compound	symmetry	method	CBM effective mass [m₀]
Al4P2S3	Cmc21	r²SCAN	0.82
TeO2	P21/c	r²SCAN	0.70